{"compound": "Cu5Al", "space_group": "P-62m, No. 189", "method": "phonons alone in PBEsol, at 300 K", "electronic mean free path ℓ at T = 300 K [nm]": 24.1}
{"compound": "rhombohedral barium titanium oxide", "space_group": "R3m, No. 160", "method": "r²SCAN", "electronic dielectric permittivity εel (r2SCAN meta-GGA)": 5.25, "observed": "BaTiO3 (P4mm): electronic permittivity = 5.76 (square of refractive index)"}
{"compound": "Cs6W2MoO12", "space_group": "C2/m", "method": "r²SCAN", "atomic volume [Å3/atom]": 23.3}
{"compound": "Hg2SnSe4", "space_group": "P-42m, No. 111", "method": "HSE06", "E_form [eV atom⁻¹]": -0.34}